Computed values

Compound, Symmetry, System, Method, Calculated energy band gap [eV]
In7GaP5Sb3, R3m, on the lattice of In7GaAs5Sb3, HISS, 0.00
PtFe4Ni3, C2, -, HSE06 hybrid DFT, 0.00